Simulation summary

We ran HSEsol on C1 Mo2 (P-3m1, trigonal) and found that its volume is 12.1 Å³ per atom.
When Co1 Ga2 Ni1 (P4/mmm, tetragonal) (1/1 superlattice) is calculated with r²SCAN, the density of states within about 0.4 eV of the Fermi level is 0.460 states/eV per atom.
We ran HSE on ZrTiSi2O8 (Pmma) (2 + 2 superlattice) and found that its mean electron mass is 2.81 electron masses.
We ran GGA-PBEsol on Bi1 N1 Sr3 (P63/mmc, hexagonal) and found that its energy of formation is -0.95 eV per atom.
When S1 Se1 Sn1 (I212121, orthorhombic) (1/1 superlattice) is calculated with WC, the mean electron mass is 0.30 electron masses.
When Ga1 Nb2 O8 Sc1 (P-1, triclinic) (2/2 superlattice) is calculated with GGA-PBEsol, the volume is 11.1 Å³ per atom.
When Sn2Ge2SeSTe2 (Pc) (2 + 2 superlattice) is calculated with MACE-MPA-0 (machine-learned potential), the volume is 28.0 Å³ per atom.
We ran r²SCAN on Fe1 Zn1 Zr2 (P4/mmm, tetragonal) and found that its reflectance at 589 nm is 47.99 %, its refractive index at 589 nm is 3.428, its extinction coefficient at 589 nm is 2.600, its refractive index at 193 nm is 1.257 and its extinction coefficient at 193 nm is 2.327.
We ran HSE on Ba1 Cu1 Li1 O2 (P-4m2, tetragonal) (2/2 superlattice) and found that its volume is 16.3 Å³ per atom.
When Ca6SnGeO2 (P4/mmm) (1 + 1 superlattice) is calculated with vdW-DF-cx (remark: doubtful: it includes the strain energy of another functional's geometry), the energy of formation is -1.84 eV per atom.
We ran r2SCAN+D3(BJ)-ATM on H1 Rb1 Te1 (P21/m, monoclinic) and found that its mean electronic relative permittivity is 3.241 and its long-wavelength refractive index (mean over directions) is 1.800.
We ran r²SCAN on Pb1 Sn1 Ti6 (P-3, trigonal) (3/3 superlattice) and found that its energy of formation is -0.23 eV per atom.
We ran HISS on O4 V1 W1 (P21/m, monoclinic) (4/4 superlattice) and found that its net moment is 0.23 μB per atom.
We ran r2SCAN+rVV10 on Al2 As1 Ga2 N2 P1 (Amm2, orthorhombic) (1/1 superlattice) and found that its reflectance at 589 nm is 23.75 %, its refractive index at 589 nm is 2.877, its extinction coefficient at 589 nm is 0.245 and its extinction coefficient at 193 nm is 2.423.
When Ba2ZrPbO6 (C2/m) is calculated with SevenNet-l3i5 (machine-learned potential), the volume is 15.9 Å³ per atom.
When Tl6 Zr1 (Fm-3m, cubic) is calculated with r²SCAN, the volume is 28.2 Å³ per atom.
When La2CoNi (P-3m1) (3 + 3 superlattice) is calculated with GGA-PBEsol, the energy of formation is -0.17 eV per atom.
When K1 Na1 Nb2 O6 (Pmma, orthorhombic) (2/2 superlattice) is calculated with r²SCAN, the volume is 12.5 Å³ per atom.
When B1 Pd1 Pt1 (P2/m, monoclinic) (2/2 superlattice) is calculated with GGA-PBEsol, the density of states within about 0.4 eV of the Fermi level is 0.274 states/eV per atom, the shear modulus (Hill average) is 49.00 GPa, the Young's modulus (Hill average) is 136.9 GPa, the Poisson's ratio (Hill average) is 0.397, the longitudinal speed of sound in a polycrystal is 4.578 km/s and the transverse speed of sound in a polycrystal is 1.895 km/s.
We ran GGA-PBEsol on MoW (P4/mmm) (3 + 3 superlattice) and found that its volume is 15.5 Å³ per atom.
We ran r²SCAN on Co4 Ge1 Mn2 Si1 (P4/nmm, tetragonal) (2/2 superlattice) and found that its volume is 11.2 Å³ per atom.
When MgCoPtIn (P4/mmm) (1 + 1 superlattice) is calculated with r²SCAN, the density is 10.69 g/cm³, the mean distance to the nearest neighbour is 2.674 Å, the lattice constant a is 4.262 Å, the lattice constant c is 6.724 Å, the mean distance from Co to its 8 nearest neighbours is 2.643 Å and the mean distance from Pt to its 8 nearest neighbours is 2.789 Å.
When Co3 Ni3 Ru2 Ta2 Ti2 (R3m, rhombohedral) (2/2 superlattice) is calculated with r²SCAN, the density of states within about 0.4 eV of the Fermi level is 1.255 states/eV per atom.
We ran GGA-PBEsol on Cu2 Hg1 S2 Sb1 Se2 (Cm, monoclinic) (2/2 superlattice) and found that its energy of formation is -0.16 eV per atom.